DFT results

At the HSE06 level, Si substituting for O (next to 1 In and 2 Ta) in wolframite InTaO4 in P2/c (1 in 16) shows a calculated widest band gap in the vicinity of the Fermi level of 2.081 eV and a calculated occupied-unoccupied gap of 2.039 eV.
At the HSE06 level, monazite-type CaSO4 shows a calculated widest band gap in the vicinity of the Fermi level of 8.131 eV and a calculated occupied-unoccupied gap of 8.131 eV.
According to HSE06, the In(Ge) defect (site 8 of 11) in ordered Ge0.6875Si0.3125 in Cm (1 out of 33) has a calculated widest band gap in the vicinity of the Fermi level of 0.821 eV and a calculated occupied-unoccupied gap of 0.000 eV.
At the PBEsol+D3 level, Ga13Pb2Al10N25 in P1 (well-separated dopants) shows a calculated widest band gap in the vicinity of the Fermi level of 1.600 eV and a calculated occupied-unoccupied gap of 0.429 eV.
At the mTASK level, a neutral Sb vacancy in NaBa3SbO6 in R-3c (44-atom cell) shows a calculated widest band gap in the vicinity of the Fermi level of 3.592 eV and a calculated occupied-unoccupied gap of 0.957 eV.
At the B3LYP level, Ba substituting for K in K3B6O10Cl in R3m (1 in 9) shows a calculated widest band gap in the vicinity of the Fermi level of 4.810 eV, a calculated occupied-unoccupied gap of 2.185 eV, a total spin magnetic moment of the cell of 1 μB and a maximum spin magnetic moment on a single atom of 0.119 μB.
According to HSE06, CdZn2S2Te in P3m1 has a calculated widest band gap in the vicinity of the Fermi level of 1.207 eV and a calculated occupied-unoccupied gap of 1.207 eV.
As measured, undoped Zn2SiO4 (willemite, R-3) has a band gap of 5.4 eV. At the DD-r²SCANH level, the Bi(Si) defect in Zn2SiO4-V in Imma (1 out of 4) shows a calculated widest band gap in the vicinity of the Fermi level of 2.401 eV, a calculated occupied-unoccupied gap of 1.954 eV, a total spin magnetic moment of the cell of 1 μB and a maximum spin magnetic moment on a single atom of 0.330 μB.
At the PBEsol level, La2Cl5At in Pm shows a calculated widest band gap in the vicinity of the Fermi level of 2.811 eV and a calculated occupied-unoccupied gap of 2.811 eV.
At the MS0 level, Ba4PbSn3O12 in Im-3m shows a calculated widest band gap in the vicinity of the Fermi level of 0.652 eV and a calculated occupied-unoccupied gap of 0.488 eV.
At the HSE06 level, Pb substituting for Ga in LiGaI4 in I-4 (1 in 5) shows a calculated widest band gap in the vicinity of the Fermi level of 2.295 eV, a calculated occupied-unoccupied gap of 0.786 eV, a total spin magnetic moment of the cell of 1 μB and a maximum spin magnetic moment on a single atom of 0.158 μB.
According to AK13, the Te(S) defect in CdI2-type SiS2 in P-3m1 (1 out of 48) has a calculated widest band gap in the vicinity of the Fermi level of 1.790 eV and a calculated occupied-unoccupied gap of 1.790 eV.